## SnNi2Nb, thin (110)-oriented layer, about 11 Å thick, with Al for the outermost Sn
BEEF-vdW results
mean density of states in a window of roughly ±0.2 eV centred on E_F: 0.706 states/eV per atom